D022 NbPd3 in I4/mmm, No. 139, Pb_Nb, 1 in 9 | SevenNet-0 (machine-learned potential) | substitution energy 0.8 eV
KP2BiS6 in P21, Se substituting for S (site 2 of 6), 1 in 24 | HSE06 hybrid DFT | substitution energy 0.3 eV
Pd6SiSb2 in P31m, No. 157, As_Sb, 1 in 12 | SevenNet-0 (machine-learned potential) | substitution energy 0.1 eV
TaCr2 in Fd-3m, No. 227, Pt_Ta, 1 in 8 | r2SCAN meta-GGA | substitution energy 0.1 eV
LaNi6Ge4 in P-6m2, No. 187, Zn_Ge (9-fold site), 1 in 12 | DFT (PBEsol) | substitution energy 1.0 eV
L12 Pt3In in Pm-3m, No. 221, Ag_Pt, 1 in 24 | r²SCAN+SOC (remark: doubtful: it includes the strain energy of another functional's geometry) | substitution energy 0.4 eV
tetragonal VIr, Mg_V, 1 in 16 | DFT (PBEsol) | substitution energy 0.8 eV
LaPt2B in P3212, No. 153, Ba_La, 1 in 9 | r2SCAN meta-GGA | substitution energy 1.4 eV